First-principles data

| crystal | symmetry | case | functional | remark | CBM effective mass [m₀] | experiment |
|---|---|---|---|---|---|---|
| Ba2CoZnO2S2 | P3m1 | +3.6% biaxial strain in the (0001) plane | v2-sregTM | doubtful | 2.76 | - |
| Li₂HfBr₆ | P3̄1m, trigonal | - | LDA+SOC | doubtful | 2.94 | - |
| AgHF₂ (silver bifluoride) | P6₃/mmc, hexagonal | +0.8% equibiaxial strain in (0001) | DFT-HSE06 | - | 0.59 | - |
| C₄H₁₅B₁₁Br₆Ge | P1̄, triclinic | - | PBEsol+D3 | - | 1.18 | - |
| LiRhSe₂ | P3̄m1, trigonal | - | DFT-r2SCAN | doubtful | 0.53 | - |
| hexagonal boron nitride | - | +1.5% strain along the [11̄00] axis, no transverse cell relaxation | r2SCAN+rVV10 | - | 0.53 | - |
| cubic zinc telluride | - | +3.6% shear deformation between [110] and [001] | HISS | - | 0.13 | unstrained ZnTe (cubic, F-43m): electron mass = 0.122 m_e |
| C₈H₆Te₂ | P2₁/c, monoclinic | at p = 0.5 GPa | r2SCAN+D3(BJ) | doubtful | 1.79 | - |
| NaUO₃ (sodium uranate(V)) | Pm3̄m, cubic | - | LDA+U | - | 1.54 | - |
| B8 magnesium telluride | - | +4.5% (0001) biaxial strain, out-of-plane dimension fixed | TASK | - | 0.32 | - |
| C₄H₂₁NO₆ | P2₁/m, monoclinic | - | HSE06+D3(BJ) | - | 0.87 | - |
| Pb₃Zn₃Se₅Te | P3m1, trigonal | - | DFT-PBEsol | - | 0.81 | - |
| Lu₂MoWN₆ | R3, rhombohedral | - | mBEEF | - | 0.61 | - |
| MgCd₃Zn₂S₆ | P3m1, trigonal | lattice fixed to that of MgCd₃Zn₂Se₆ | DFT-PBEsol | - | 0.13 | - |
| Ge₂H₁₂B₂N₂ | P2₁/c, monoclinic | - | TASK | - | 0.81 | - |
| CrSCl (chromium sulfide chloride) | Pmmn, orthorhombic | +1% (001) biaxial strain, out-of-plane dimension fixed | rev-vdW-DF2 | doubtful: the gap is so narrow that the bands may be inverted | 0.38 | - |
| C₆H₁₈SSi₂ | C2/c, monoclinic | at p = 2 GPa | r2SCAN+D3(BJ) | - | 0.56 | - |
| InAl3P3Sb | Pmm2 | - | rSCAN | - | 0.30 | - |
| C₁₀H₁₂As₂ | P1̄, triclinic | - | MS-PBEl | doubtful | 3.39 | - |
| Mg5TeSe4 | Immm | - | DFT (LDA) | doubtful | 0.27 | - |
| Nb2Br7Cl | Cm | - | r2SCAN+rVV10 | - | 1.83 | - |
| Sn2BO3Br | P321 | - | DFT-r2SCAN | - | 0.80 | - |
| CdZnSi₂O₆ | P3m1, trigonal | - | OFR2 | doubtful: the gap is so narrow that the bands may be inverted | 0.20 | - |
| CaSrP2Te3Se3 | P1 | - | r2SCAN+D3(BJ) | - | 0.72 | - |